Q: What does PBEsol give for GaAl7P8 (space group Pm)?
A: The speed of sound (longitudinal, polycrystalline) is 7.544 km/s, the speed of sound (shear waves, polycrystal) is 4.175 km/s and the ΘD (elastic) is 506.6 K.

Q: What does r2SCAN give for calcium hexaboride (space group Pm-3m) (lattice fixed to that of LaB6)?
A: The speed of sound (longitudinal, polycrystalline) is 10.52 km/s, the speed of sound (shear waves, polycrystal) is 6.097 km/s and the ΘD (elastic) is 928.0 K.
In experiments on unstrained CaB6 (Pm-3m), the Debye temperature is 1085 K.

Task: estimate the PET-OMAD-S (machine-learned potential) result for W6PtAl (space group Pm-3).
Answer: speed of sound (longitudinal, polycrystalline) 5.022 km/s, speed of sound (shear waves, polycrystal) 2.714 km/s and ΘD (elastic) 362.9 K

Task: estimate the PBE result for antiperovskite Sc3BPb.
Answer: speed of sound (longitudinal, polycrystalline) 5.407 km/s, speed of sound (shear waves, polycrystal) 3.396 km/s and ΘD (elastic) 405.9 K